Calculated properties

PBE0-D3(BJ) on r2SCAN+rVV10 geometries gives one NH3 molecule in hydrogen-free silicon oxycarbide glass with 9 atomic percent carbon (simulated as Si42C10O64) (diffusion bottleneck of a single cell, in an Si9O9 ring, centered 2.38 Å from the closest atom of the guest-free glass, closest contact d(H–O) = 2.22 Å) (remark: not checked against measurements; the glass is a bond-switching model; for the intact gas, which may also react with the glass) a barrier to permeation (highest point of the easiest path through the glass, relative to the free gas) of 0.26 eV and a barrier to diffusion (highest point of the easiest path through the glass, relative to the lowest site) of 1.53 eV.
rev-vdW-DF2 on r2SCAN+rVV10 geometries gives one Ne atom in a-C:H with a hydrogen content of 36 at.% (simulation cell C96H54) (one simulation cell's bottleneck, ring of 27 C atoms, centered 1.46 Å from the closest atom of the pristine glass, closest contact Ne···H = 1.97 Å) (remark: not checked against measurements; the glass is a bond-switching model) a barrier to permeation (highest point of the easiest path through the glass, relative to the free gas) of 0.91 eV and a barrier to diffusion (highest point of the easiest path through the glass, relative to the lowest site) of 0.88 eV.
PBE0-D3(BJ) on r2SCAN+rVV10 geometries predicts that one H2O molecule in amorphous Si40O70 (SiOₓ, x = 1.75) (remark: not checked against measurements; the glass is a bond-switching model) has a barrier to permeation (highest point of the easiest path through the glass, relative to the free gas, median over 5 cells) of 0.38 eV and a barrier to diffusion (highest point of the easiest path through the glass, relative to the lowest site, median over 5 cells) of 0.80 eV.
r2SCAN+rVV10 predicts that one CH4 molecule in carbon-doped oxide (SiCOH) with two CH3 for every three Si (amorphous Si27C18O45H54 model) (at the limiting aperture of a single model cell, centered 1.98 Å from the closest atom of the undeformed glass, with a nearest contact of 2.02 Å from diffusant H to network H) (remark: not checked against measurements; the glass is a bond-switching model; one of the path's saddles is unconfirmed, so the barrier may be too low) has a barrier to permeation (highest point of the easiest path through the glass, relative to the free gas) of 0.00 eV, a barrier to diffusion (highest point of the easiest path through the glass, relative to the lowest site) of 0.24 eV and a zero-point correction to the barrier to permeation of 0.06 eV.
rev-vdW-DF2 on r2SCAN+rVV10 geometries gives one HCl molecule in organosilicate glass (SiCOH) with one methyl group to each Si (modelled as Si22C22O33H66) (at one cell's bottleneck, centred 1.96 Å from the nearest atom of the undisturbed glass, closest contact H to O 1.68 Å) (remark: not checked against measurements; the glass is a bond-switching model; one of the path's saddles is unconfirmed, so the barrier may be too low; a lower path may be missing) a barrier to permeation (highest point of the easiest path through the glass, relative to the free gas) of 0.09 eV and a barrier to diffusion (highest point of the easiest path through the glass, relative to the lowest site) of 0.47 eV.
r2SCAN on r2SCAN+rVV10 geometries predicts that one HF molecule in amorphous SiC:H dielectric whose H atomic fraction is 42% (represented by Si40C44H60) (remark: not checked against measurements; the glass is a bond-switching model) has a barrier to permeation (highest point of the easiest path through the glass, relative to the free gas, median over 5 cells) of 0.83 eV and a barrier to diffusion (highest point of the easiest path through the glass, relative to the lowest site, median over 5 cells) of 1.08 eV.
r2SCAN+rVV10 predicts that one Kr atom in glassy HfO2 (remark: not checked against measurements; a learned potential made the glass; in some cells the gas only turns or shifts at the saddle, or the barrier is only a lower bound for its path, or a lower path may be missing, or one of the path's saddles is unconfirmed, so the barrier may be too low) has a barrier to permeation (highest point of the easiest path through the glass, relative to the free gas, median over 5 cells) of 6.42 eV, a barrier to permeation with zero-point energy (highest point of the easiest path through the glass, relative to the free gas, median over 5 cells) of 6.45 eV, a barrier to diffusion (highest point of the easiest path through the glass, relative to the lowest site, median over 5 cells) of 4.09 eV and a barrier to diffusion with zero-point energy (highest point of the easiest path through the glass, relative to the lowest site, median over 5 cells) of 4.09 eV.
PBE0-D3(BJ) on r2SCAN+rVV10 geometries predicts that one Xe atom in fluorinated silica glass (SiOF) at 7 at.% F (simulated as Si36F8O68) (in one cell's bottleneck window, ringed by 11 silicon and 11 oxygen atoms, centered 1.55 Å from the nearest atom of the unperturbed matrix, closest approach 2.80 Å between xenon and fluorine) (remark: not checked against measurements; the glass is a bond-switching model) has a barrier to permeation (highest point of the easiest path through the glass, relative to the free gas) of 2.11 eV and a barrier to diffusion (highest point of the easiest path through the glass, relative to the lowest site) of 2.39 eV.
rev-vdW-DF2 on r2SCAN+rVV10 geometries predicts that one HCl molecule in borophosphosilicate glass (BPSG) with 3 B and 2 P atoms per 14 Si atoms (Si28B6P4O75 cell) (one amorphous cell, at its Si7B2O9 ring bottleneck, nearest atom 2.1 Å from the center in the gas-free matrix, minimum penetrant–matrix distance H–O 1.95 Å) (remark: not checked against measurements; the glass is a bond-switching model; for the intact gas, which may also react with the glass; the top is approximate, as no saddle converged) has a barrier to permeation (highest point of the easiest path through the glass, relative to the free gas) of 0.58 eV and a barrier to diffusion (highest point of the easiest path through the glass, relative to the lowest site) of 1.08 eV.
r2SCAN+rVV10 predicts that one Kr atom in phosphosilicate glass with one P to eight Si (modelled as Si32P4O74) (at one cell's bottleneck, centred 2.84 Å from the nearest atom of the undisturbed glass, closest contact Kr to O 3.00 Å) (remark: not checked against measurements; the glass is a bond-switching model; bonds of the glass change; the gas only turns or shifts at the saddle; counted from a lower form of the glass) has a barrier to permeation (highest point of the easiest path through the glass, relative to the free gas) of 1.44 eV, a barrier to diffusion (highest point of the easiest path through the glass, relative to the lowest site) of 1.67 eV and a zero-point correction to the barrier to permeation of 0.01 eV.
PBE0-D3(BJ) on r2SCAN+rVV10 geometries gives one Xe atom in sp²-bonded amorphous phase of BN (diffusion bottleneck of a single cell, in an B7N7 ring, centered 0.94 Å from the closest atom of the guest-free glass, closest contact d(Xe–N) = 2.58 Å) (remark: not checked against measurements; the glass is a bond-switching model; bonds of the glass change) a barrier to permeation (highest point of the easiest path through the glass, relative to the free gas) of 7.04 eV and a barrier to diffusion (highest point of the easiest path through the glass, relative to the lowest site) of 7.48 eV.
r2SCAN+rVV10 gives one He atom in low-density amorphous form of SiO2 (diffusion bottleneck in a single cell, its center 2.83 Å from the closest atom of the guest-free glass, closest contact d(He–O) = 2.85 Å) (remark: not checked against measurements; the glass is a bond-switching model; what the saddle joins is unconfirmed) a barrier to permeation (highest point of the easiest path through the glass, relative to the free gas) of -0.02 eV, a barrier to diffusion (highest point of the easiest path through the glass, relative to the lowest site) of 0.02 eV and a zero-point correction to the barrier to permeation of 0.01 eV.
rev-vdW-DF2 on r2SCAN+rVV10 geometries predicts that one NH3 molecule in organosilica glass (SiCOH) with Si:CH3 = 3:1 (model composition Si30C10O55H30) (diffusion bottleneck in a single cell, its center 2.13 Å from the closest atom of the guest-free glass, closest contact d(H–O) = 1.85 Å) (remark: not checked against measurements; the glass is a bond-switching model; what the saddle joins is unconfirmed; a lower path may be missing; the top is approximate, as no saddle converged) has a barrier to permeation (highest point of the easiest path through the glass, relative to the free gas) of 0.23 eV and a barrier to diffusion (highest point of the easiest path through the glass, relative to the lowest site) of 0.65 eV.
r2SCAN on r2SCAN+rVV10 geometries predicts that one Xe atom in hydrogenated amorphous silicon nitride (SiN:H) with 20% H (modelled as Si44N62H26) (remark: not checked against measurements; the glass is a bond-switching model) has a barrier to permeation (highest point of the easiest path through the glass, relative to the free gas, median over 5 cells) of 6.42 eV.
r2SCAN+rVV10 gives one NH3 molecule in amorphous SiCN:H dielectric whose H atomic fraction is 39% (represented by Si36N22C28H54) (at the limiting aperture of a single model cell, centered 1.88 Å from the closest atom of the undeformed glass, with a nearest contact of 1.65 Å from diffusant H to network H) (remark: not checked against measurements; the glass is a bond-switching model; a lower path may be missing) a barrier to permeation (highest point of the easiest path through the glass, relative to the free gas) of 0.09 eV, a barrier to diffusion (highest point of the easiest path through the glass, relative to the lowest site) of 1.38 eV and a zero-point correction to the barrier to permeation of 0.10 eV.
PBE0-D3(BJ) on r2SCAN+rVV10 geometries gives one triplet O2 molecule in Si32C16O48H32 model of organosilicate glass (SiCOH) in which one bridge in four is CH2 (at the bottleneck of a single glass model, ring made of 7 Si, 1 C and 6 O, centered 2.02 Å from the nearest atom of the undeformed glass, closest gas–glass pair O–H at 2.19 Å) (remark: not checked against measurements; the glass is a bond-switching model; the search can miss sites where the gas takes an electron or reacts) a barrier to permeation (highest point of the easiest path through the glass, relative to the free gas) of 0.94 eV and a barrier to diffusion (highest point of the easiest path through the glass, relative to the lowest site) of 1.16 eV.
r2SCAN+rVV10 predicts that one N2 molecule in glassy Ta2O5 (diffusion bottleneck of a single cell, in an Ta5O5 ring, centered 1.58 Å from the closest atom of the guest-free glass, closest contact d(N–O) = 2.21 Å) (remark: not checked against measurements; a learned potential made the glass; bonds of the glass change) has a barrier to permeation (highest point of the easiest path through the glass, relative to the free gas) of 3.81 eV, a barrier to diffusion (highest point of the easiest path through the glass, relative to the lowest site) of 3.15 eV and a zero-point correction to the barrier to permeation of 0.08 eV.
PBE0-D3(BJ) on r2SCAN+rVV10 geometries gives one Xe atom in amorphous SiCN:H dielectric whose H atomic fraction is 21% (represented by Si46N32C26H28) (one cell's bottleneck, 9 Si/4 C/5 N ring, center 1.3 Å from nearest pristine-glass atom, min. contact 2.36 Å (Xe–H)) (remark: not checked against measurements; the glass is a bond-switching model) a barrier to permeation (highest point of the easiest path through the glass, relative to the free gas) of 4.41 eV and a barrier to diffusion (highest point of the easiest path through the glass, relative to the lowest site) of 3.77 eV.
rev-vdW-DF2 on r2SCAN+rVV10 geometries gives one He atom in glassy Si4O5N2 (one amorphous cell, at its Si7N1O6 ring bottleneck, nearest atom 1.94 Å from the center in the gas-free matrix, minimum penetrant–matrix distance He–O 2.20 Å) (remark: not checked against measurements; a learned potential made the glass) a barrier to permeation (highest point of the easiest path through the glass, relative to the free gas) of 0.69 eV and a barrier to diffusion (highest point of the easiest path through the glass, relative to the lowest site) of 0.72 eV.
r2SCAN+rVV10 predicts that one Ne atom in amorphous SiOCN with 11% H (modelled as Si40O40N18C10H14) (at one cell's bottleneck, in a ring of 8 Si, 1 C, 2 N and 5 O atoms, centred 2.13 Å from the nearest atom of the undisturbed glass, closest contact Ne to H 2.23 Å) (remark: not checked against measurements; the glass is a bond-switching model) has a barrier to permeation (highest point of the easiest path through the glass, relative to the free gas) of 0.01 eV, a barrier to diffusion (highest point of the easiest path through the glass, relative to the lowest site) of 0.16 eV and a zero-point correction to the barrier to permeation of 0.02 eV.
r2SCAN+rVV10 predicts that one N2 molecule in amorphous Al2O3 (at one cell's bottleneck, in a ring of 5 Al and 5 O atoms, centred 0.79 Å from the nearest atom of the undisturbed glass, closest contact N to Al 2.18 Å) (remark: not checked against measurements; a learned potential made the glass; bonds of the glass change; for the intact gas, which may also react with the glass; a lower path may be missing) has a barrier to permeation (highest point of the easiest path through the glass, relative to the free gas) of 5.24 eV, a barrier to diffusion (highest point of the easiest path through the glass, relative to the lowest site) of 4.34 eV and a zero-point correction to the barrier to permeation of 0.07 eV.
rev-vdW-DF2 on r2SCAN+rVV10 geometries predicts that one Ar atom in amorphous TiO2 (at one cell's bottleneck, in a ring of 5 Ti and 5 O atoms, centred 1.62 Å from the nearest atom of the undisturbed glass, closest contact Ar to O 2.44 Å) (remark: not checked against measurements; a learned potential made the glass; bonds of the glass change) has a barrier to permeation (highest point of the easiest path through the glass, relative to the free gas) of 3.67 eV and a barrier to diffusion (highest point of the easiest path through the glass, relative to the lowest site) of 3.15 eV.
r2SCAN on r2SCAN+rVV10 geometries gives one H2 molecule in glassy AlN (remark: not checked against measurements; a learned potential made the glass; for the intact gas, which may also react with the glass; may be too low, as a cell with no path isn't counted) a barrier to permeation (highest point of the easiest path through the glass, relative to the free gas, median over 4 cells) of 4.25 eV and a barrier to diffusion (highest point of the easiest path through the glass, relative to the lowest site, median over 4 cells) of 3.76 eV.
rev-vdW-DF2 on r2SCAN+rVV10 geometries gives one triplet O2 molecule in a-Si:H (10% H, H12Si108 cell) (diffusion bottleneck in a single cell, its center 1.32 Å from the closest atom of the guest-free glass, closest contact d(O–H) = 2.11 Å) (remark: not checked against measurements; a learned potential made the glass; the search can miss sites where the gas takes an electron or reacts; for the intact gas, which may also react with the glass; the gas reacts beyond the saddle; another electronic state may be lower) a barrier to permeation (highest point of the easiest path through the glass, relative to the free gas) of 1.07 eV and a barrier to diffusion (highest point of the easiest path through the glass, relative to the lowest site) of 1.16 eV.
rev-vdW-DF2 on r2SCAN+rVV10 geometries predicts that one Ne atom in glassy ZrO2 (diffusion bottleneck of a single cell, in an Zr4O4 ring, centered 1.53 Å from the closest atom of the guest-free glass, closest contact d(Ne–O) = 2.11 Å) (remark: not checked against measurements; a learned potential made the glass) has a barrier to permeation (highest point of the easiest path through the glass, relative to the free gas) of 3.17 eV and a barrier to diffusion (highest point of the easiest path through the glass, relative to the lowest site) of 2.40 eV.
rev-vdW-DF2 on r2SCAN+rVV10 geometries gives one H2O molecule in glassy HfSiO4 (diffusion bottleneck in a single cell, its center 1.93 Å from the closest atom of the guest-free glass, closest contact d(H–O) = 1.71 Å) (remark: not checked against measurements; a learned potential made the glass; for the intact gas, which may also react with the glass; the gas only turns or shifts at the saddle; the barrier is only a lower bound for its path) a barrier to permeation (highest point of the easiest path through the glass, relative to the free gas) of 0.81 eV and a barrier to diffusion (highest point of the easiest path through the glass, relative to the lowest site) of 2.36 eV.